Calculated properties

Task: estimate the r2SCAN+rVV10 result for the reaction Hf* + 4 F* → Hf vacancy + HfF4(g) at a top Hf atom (originally bonded to 6 F) on ($\bar{1}$11)-oriented HfF$_4$ surface (1.78 nm² cell) (remark: not checked against measurements).
Answer: desorption energy of the etch product 2.96 eV

Task: estimate the r2SCAN-D4/SMD//B3LYP-D4 result for the aqueous cleavage of the Si-N bond of SiF3-NHSiH3 (a cluster model of silicon nitride) by acid hydrolysis with H3O⁺ (no further explicit waters, etchant at 1 mol/L, associative path) (remark: this method missed its lab check; with so few waters the separated reactants lie too high, so the etchant seems too reactive).
Answer: Gibbs energy of the reactant complex relative to the separated reactants (25 °C) 13.7 kJ/mol, Gibbs energy of the first transition state relative to the separated reactants (Si-O forms, 25 °C) 22.9 kJ/mol, Gibbs energy of the intermediate relative to the separated reactants (adduct, 25 °C) -17.9 kJ/mol, Gibbs energy of the second transition state relative to the separated reactants (Si-N breaks and H transfer, 25 °C) 71.8 kJ/mol and Gibbs energy of the product complex relative to the separated reactants (25 °C) -81.7 kJ/mol

Task: estimate the HSE06 on r2SCAN geometries result for an O atom (bonded to 3 In and 1 Zn; 2.79 Å from the defect) at interstitial H (charge -1; as H on metal; nearest metals In at 1.8 Å, Zn at 1.9 Å, In at 2.8 Å, Zn at 2.9 Å and In at 2.9 Å) in a-InZnO (In:Zn = 5:1) (remark: such values missed their lab check; a learned potential made the glass; usually not the lowest form at this charge; the sign means little, as η is near 1).
Answer: quadrupole coupling C_Q of ¹⁷O 2.19 MHz

Q: What does ωB97M-V/SMD//B3LYP-D4 give for aqueous Si–H oxidation of Si(OH)$_3$-H with H$_2$SO$_5$ as the oxidant (3 further explicit waters, etchant at 1 mol/L, its parts already together, multistep oxidation) (remark: this method missed its lab check; the change with temperature is unreliable)?
A: The Gibbs energy barrier at 80 °C (largest rise from the reactants or any minimum reached first) is 110.3 kJ/mol, the log10 of the Eyring rate per bond in s⁻¹ (80 °C, 1 mol/L of preassociated etchant) is -3.4, the Gibbs energy barrier at 130 °C (largest rise from the reactants or any minimum reached first) is 119.6 kJ/mol and the log10 of the Eyring rate per bond in s⁻¹ (130 °C, 1 mol/L of preassociated etchant) is -2.6.